Q: What does LDA give for a (10-10)-oriented surface of Al3 In1 N6 Sc2 (#157) (14.8 Å film) (remark: doubtful: it includes the strain energy of another functional's geometry)?
A: The E_surf is 1.6 J m-2.

Q: What does PBEsol give for the (001) surface of SnGe2O6 (C2/c) (5.3 Å film)?
A: The E_surf is 1.2 J m-2.

Q: What does r²SCAN give for a (001)-oriented surface of Al1 Ga1 In1 N3 (#4) (9.8 Å film) (remark: doubtful: it includes the strain energy of another functional's geometry)?
A: The E_surf is 2.1 J m-2.

Q: What does PBEsol give for a (11-20)-oriented surface of Ag1 Cd1 (#187) (10.5 Å film)?
A: The E_surf is 0.9 J m-2.

Q: What does r²SCAN give for a (11-20)-oriented surface of Pb4 Sn1 Te5 (#166) (6.8 Å film)?
A: The E_surf is 0.5 J m-2.

In experiments on Bi (phase not stated), the mean surface energy is 0.5 J/m² (513 K).
Task: estimate the PBEsol result for the (11-20) surface of rhombohedral Bi (R-3m) (11.3 Å film).
Answer: E_surf 0.4 J m-2

Task: estimate the PBEsol result for a (11-20)-oriented surface of bismuth antimonide (#160) (8.9 Å film).
Answer: E_surf 0.4 J m-2

Q: What does PBEsol give for a (11-20)-oriented surface of ordered MgSe0.25Te0.75 (#156) (11.3 Å film) (remark: doubtful: it includes the strain energy of another functional's geometry)?
A: The E_surf is 0.3 J m-2.

Q: What does PW91 give for a (010)-oriented surface of ordered Hf0.5Zr0.5Si (#26) (10.6 Å film) (remark: doubtful: it includes the strain energy of another functional's geometry)?
A: The E_surf is 2.2 J m-2.

Q: What does optB86b-vdW give for a (001)-oriented surface of epsilon-iron monosilicide (#198) (4.4 Å film) (remark: doubtful: it includes the strain energy of another functional's geometry)?
A: The E_surf is 2.7 J m-2.

Task: estimate the PET-OMat-S+D3(BJ) (machine-learned potential) result for a (010)-oriented surface of ordered Ta0.5Nb0.5P (#44) (8.3 Å film).
Answer: E_surf 3.4 J m-2

Task: estimate the PBE result for a (001)-oriented surface of orthorhombic platinum silicide (#62) (11.8 Å film) (remark: doubtful: it includes the strain energy of another functional's geometry).
Answer: E_surf 1.4 J m-2

Q: What does PBE give for a (11-20)-oriented surface of Al2 N1 P1 (#160) (10.3 Å film) (remark: doubtful: it includes the strain energy of another functional's geometry)?
A: The E_surf is 0.3 J m-2.

Q: What does LDA give for the (0001) surface of layered hexagonal AlN (P63/mmc) (10.4 Å film) (remark: doubtful: it includes the strain energy of another functional's geometry)?
A: The E_surf is 1.2 J m-2.

Task: estimate the PET-MAD-S 1.6 (machine-learned potential) result for a (001)-oriented surface of lithium nickel oxide (#141) (6.2 Å film).
Answer: E_surf 1.6 J m-2

Q: What does PBEsol give for the (101) surface of Ba3In2O6 (I4/mmm) (12.3 Å film)?
A: The E_surf is 0.7 J m-2.

Q: What does PW91 give for a (11-20)-oriented surface of In2 N1 P1 (#156) (7.8 Å film) (remark: doubtful: it includes the strain energy of another functional's geometry)?
A: The E_surf is 0.4 J m-2.

Task: estimate the PBE result for the (11-20) surface of ZrNbBSi (R3m) (5.1 Å film).
Answer: E_surf 2.3 J m-2

Q: What does SevenNet-l3i5 (machine-learned potential) give for a (010)-oriented surface of Cu1 Ga1 S1 Se1 (#9) (7.7 Å film)?
A: The E_surf is 0.4 J m-2.

Q: What does PET-MAD-S 1.6 (machine-learned potential) give for the (110) surface of Ir4Pt (I4/m) (12.9 Å film)?
A: The E_surf is 3.0 J m-2.

Task: estimate the PBEsol result for a (11-20)-oriented surface of ordered Ga0.4Al0.6P0.2Sb0.8 (#160) (4.2 Å film).
Answer: E_surf 0.5 J m-2

Q: What does MACE-MPA-0 (machine-learned potential) give for a (10-10)-oriented surface of In1 N3 Sc2 (#164) (11.1 Å film)?
A: The E_surf is 2.3 J m-2.

Q: What does PET-OMat-S (machine-learned potential) give for a (110)-oriented surface of L10 NiPt (#123) (11.4 Å film)?
A: The E_surf is 2.1 J m-2.

Q: What does WC give for the (100) surface of SnGeO4 (Cmmm) (12.9 Å film)?
A: The E_surf is 1.2 J m-2.

Task: estimate the MACE-MPA-0 (machine-learned potential) result for the (010) surface of Ni2GeSi (P21/m) (5.0 Å film).
Answer: E_surf 1.6 J m-2

Task: estimate the PET-OMat-S+D3(BJ) (machine-learned potential) result for the (110) surface of zinc-blende GaN (F-43m) (8.0 Å film).
Answer: E_surf 2.1 J m-2

Q: What does PBE+D3 give for the (111) surface of delta′-LiAl3 (Pm-3m) (20.9 Å film) (remark: doubtful: it includes the strain energy of another functional's geometry)?
A: The E_surf is 1.1 J m-2.

Q: What does PBEsol+D3(BJ) give for a (010)-oriented surface of Ge2 Na6 Zn1 (#12) (5.2 Å film) (remark: doubtful: it includes the strain energy of another functional's geometry)?
A: The E_surf is 0.5 J m-2.

Q: What does PBE give for a (101)-oriented surface of cupric oxide (#131) (7.6 Å film) (remark: doubtful: it includes the strain energy of another functional's geometry)?
A: The E_surf is 0.9 J m-2.

Task: estimate the PBE result for a (0001)-oriented surface of Ir1 Mn3 (#194) (6.1 Å film) (remark: doubtful).
Answer: E_surf 2.8 J m-2

Q: What does PBEsol give for a (11-20)-oriented surface of ordered In0.6Ga0.2Al0.2As (#160) (8.4 Å film)?
A: The E_surf is 0.6 J m-2.

Task: estimate the PBEsol result for a (11-20)-oriented surface of ordered Mg0.5Zn0.5Se (#156) (4.1 Å film).
Answer: E_surf 0.4 J m-2